Task: estimate the HSE result for Pb6 S2 Se3 [C2/m].
Answer: ΔH_mix relative to Pb6S5 (C2/m) and Pb6Se5 (C2/m) 7.344 meV per atom